First-principles data

HSE06 + SOC run on SrSnTa2O7 [I-4m2, No. 119], conduction electrons finished: absolute Seebeck coefficient S(T = 300 K) at doping level N = 1e+18 cm⁻³ = -470 μV/K, absolute Seebeck coefficient S(T = 300 K) at doping level N = 1e+19 cm⁻³ = -272 μV/K, absolute Seebeck coefficient S(T = 300 K) at doping level N = 1e+20 cm⁻³ = -92 μV/K, absolute Seebeck coefficient S(T = 300 K) at doping level N = 1e+21 cm⁻³ = -18 μV/K
HSE06 + SOC run on LaScMoO6 [P312, No. 149], valence-band holes finished: absolute Seebeck coefficient S(T = 300 K) at doping level N = 1e+18 cm⁻³ = 714 μV/K, absolute Seebeck coefficient S(T = 300 K) at doping level N = 1e+19 cm⁻³ = 515 μV/K, absolute Seebeck coefficient S(T = 300 K) at doping level N = 1e+20 cm⁻³ = 318 μV/K, absolute Seebeck coefficient S(T = 300 K) at doping level N = 1e+21 cm⁻³ = 132 μV/K
HSE06 + SOC run on SiS (silicon monosulfide) [Cmc21, No. 36], conduction electrons finished: absolute Seebeck coefficient S(T = 300 K) at doping level N = 1e+18 cm⁻³ = -432 μV/K, absolute Seebeck coefficient S(T = 300 K) at doping level N = 1e+19 cm⁻³ = -240 μV/K, absolute Seebeck coefficient S(T = 300 K) at doping level N = 1e+20 cm⁻³ = -92 μV/K
r²SCAN + SOC run on half-Heusler VRuSb, conduction electrons (remark: The undoped crystal's own electrons and holes change the coefficient by 10 μV/K or more up to 10¹⁹ per cm³ at 600 K and up to 10²⁰ at 900 K, and the second set's often at heavier doping and lower temperature too. Those values hang on the gap, and on giving electrons and holes the same relaxation time. HSE06 gives these bands a gap of 1.05 eV) finished: absolute Seebeck coefficient S(T = 300 K) at doping level N = 1e+18 cm⁻³ = -513 μV/K, absolute Seebeck coefficient S(T = 300 K) at doping level N = 1e+19 cm⁻³ = -318 μV/K, absolute Seebeck coefficient S(T = 300 K) at doping level N = 1e+20 cm⁻³ = -141 μV/K, absolute Seebeck coefficient S(T = 300 K) at doping level N = 1e+21 cm⁻³ = -70 μV/K